Simulation summary

* PuGe3 [P4/mmm]: r²SCAN volume 19.0 Å³ per atom